Q: What does HSE06 give for a Ti atom occupying a Hf lattice site neighboring an O self-interstitial in monoclinic HfO₂ (charge +1, spin 1/2, about C1 symmetry, nucleus: O with 2 Hf at 2.05 to 2.07 Å and 1 Ti at 2.08 Å, 3.19 Å from the atom with the most spin) (remark: the sign means little, as η is near 1)?
A: The C_Q(¹⁷O) is 1.93 MHz and the asymmetry parameter of the electric-field-gradient (EFG) tensor is 0.93.